Crystal & Symmetry & System & Theory & Remark & Result \\
\hline
Nb$_{2}$CoInS$_{2}$ & Pm & (001)-plane biaxial strain: -1.5% & SevenNet-0 (machine-learned potential) & - & E$_{strain}$ 4.428 meV per atom; average in-plane normal stress (+ tensile, − compressive) -2.905 GPa \\
MoSeTe & - & freestanding sheet, under an in-plane biaxial strain of +1.5% & PET-OMat-S (machine-learned potential) & - & E$_{strain}$ 4.407 meV per atom; mean in-plane 2D stress (positive = tensile) 1.338 N/m \\
Y6ScAlN8 & P2/m & +0.5% uniaxial strain along [100] & DFT (PBEsol) & - & E$_{strain}$ 0.250 meV per atom; uniaxial stress (tension positive) 1.307 GPa \\
ordered W$_{0.5}$Mo$_{0.5}$S$_{2}$ & P$\bar{6}$m2 & (0001)-plane biaxial strain: +1.5% & PBE+D3(BJ) & - & E$_{strain}$ 6.650 meV per atom; average in-plane normal stress (+ tensile, − compressive) 4.169 GPa \\
InGa$_{3}$As$_{2}$Sb$_{2}$ & P3m1 & (0001)-plane biaxial strain: +1.6% & PW91 & - & E$_{strain}$ 4.656 meV per atom; average in-plane normal stress (+ tensile, − compressive) 1.604 GPa \\
TaW2Mo3 & Pm & -0.75% uniaxial strain along [100] & PET-MAD-S 1.6 (machine-learned potential) & - & E$_{strain}$ 0.736 meV per atom; uniaxial stress (tension positive) -1.972 GPa \\
rutile titanium dioxide & P4$_{2}$/mnm & (001)-plane biaxial strain: -1% & r2SCAN meta-GGA & - & E$_{strain}$ 2.549 meV per atom; average in-plane normal stress (+ tensile, − compressive) -3.985 GPa \\
ordered MoS$_{0.75}$Se$_{1.25}$ & P3m1 & (0001)-plane biaxial strain: -1.6% & PBE+D3(BJ) & - & E$_{strain}$ 7.561 meV per atom; average in-plane normal stress (+ tensile, − compressive) -4.036 GPa \\
BeBr2 & Ibam & -3.6% uniaxial strain along [001] & PBE+D3(BJ) & - & E$_{strain}$ 5.220 meV per atom; uniaxial stress (tension positive) -1.670 GPa \\
HfSn$_{2}$GeO$_{8}$ & Cmm2 & +3% strain along the [100] axis, no transverse cell relaxation & MACE-MPA-0 (machine-learned potential) & - & E$_{strain}$ 11.35 meV per atom; uniaxial stress (tension positive) 9.816 GPa \\
Zn$_{3}$PBi & Pmm2 & (001)-plane biaxial strain: +2.4% & revTPSS & doubtful & E$_{strain}$ 1.469 meV per atom \\
CsCl-type nickel monoaluminide & - & (001)-plane biaxial strain: -0.75% & MACE-MPA-0 (machine-learned potential) & - & E$_{strain}$ 0.635 meV per atom; average in-plane normal stress (+ tensile, − compressive) -1.102 GPa \\
Mn$_{2}$CoNiGe$_{2}$ & P$\bar{6}$m2 & ε$_{biax}$ = -1.5% in the (0001) plane, all other strains zero & PET-OMat-S (machine-learned potential) & - & E$_{strain}$ 7.265 meV per atom; average in-plane normal stress (+ tensile, − compressive) -6.493 GPa \\
Mg$_{2}$CdIn$_{2}$SiO$_{8}$ & Cm & (001)-plane biaxial strain: -1.6% & PET-OMAD-S (machine-learned potential) & - & E$_{strain}$ 4.239 meV per atom; average in-plane normal stress (+ tensile, − compressive) -3.558 GPa \\
Cd$_{4}$S$_{2}$SeTe & Cm & ε$_{biax}$ = -3% in the (001) plane, all other strains zero & Stillinger-Weber (force field) & - & E$_{strain}$ 20.84 meV per atom; average in-plane normal stress (+ tensile, − compressive) -4.298 GPa \\
InAlN2 & P3m1 & +2% uniaxial strain along [0001] & PET-OMat-S (machine-learned potential) & - & E$_{strain}$ 4.639 meV per atom; uniaxial stress (tension positive) 5.603 GPa \\
niobium dioxide (NbO$_{2}$) & C2/m & ε_[001] = -4.5%, uniaxial & DFT (PBEsol) & - & E$_{strain}$ 15.32 meV per atom; uniaxial stress (tension positive) -7.796 GPa \\
BeCd$_{4}$Se$_{2}$Te$_{3}$ & Cm & ε_[001] = +1%, uniaxial & PET-OMAD-S+D3(BJ) (machine-learned potential) & - & E$_{strain}$ 0.231 meV per atom; uniaxial stress (tension positive) 0.284 GPa \\
ordered Si$_{0.5}$Ge$_{0.5}$ & R$\bar{3}$m & (0001)-plane biaxial strain: -1% & PET-MAD-S 1.6 (machine-learned potential) & - & E$_{strain}$ 2.428 meV per atom; average in-plane normal stress (+ tensile, − compressive) -1.849 GPa \\
ordered Ga$_{0.75}$Al$_{0.25}$As & R3m & +2% strain along the [1$\bar{1}$00] axis, no transverse cell relaxation & DFT (PBEsol) & - & E$_{strain}$ 3.686 meV per atom; uniaxial stress (tension positive) 2.562 GPa \\
Al$_{4}$TeSe$_{2}$S & P3m1 & under +1.5% shear between [1$\bar{1}$00] and [0001] & PBE+D3(BJ) & - & E$_{strain}$ 0.185 meV per atom; shear stress component 0.145 GPa \\
Ga$_{4}$Al$_{3}$As$_{7}$ & Cm & (100)-plane biaxial strain: +2.4% & MACE-MPA-0 (machine-learned potential) & - & E$_{strain}$ 11.73 meV per atom; average in-plane normal stress (+ tensile, − compressive) 3.191 GPa \\
Si$_{4}$CGe$_{3}$ & Pm & ε_[001] = +2.4%, uniaxial & PET-MAD-S 1.6 (machine-learned potential) & - & E$_{strain}$ 6.817 meV per atom; uniaxial stress (tension positive) 4.835 GPa \\
GeSi$_{2}$N$_{4}$ & Imma & ε$_{biax}$ = -2.4% in the (001) plane, all other strains zero & DFT (PBE) & doubtful & E$_{strain}$ 22.19 meV per atom \\